crystal, space group, system, functional, remark, relative enthalpy ΔH vs. the P-6m2 polymorph [meV/atom]
intermetallic CoPt, R-3m, under 4 GPa, WC, doubtful: it includes the strain energy of another functional's geometry, -3.04